Formula & Symmetry & System & Functional & E$_{vac}$ − E$_{CBM}$ [eV] \\
\hline
GaAl2Sb3 & Imm2 & (010) surface, 19.6 Å film & r2SCAN & 4.04 \\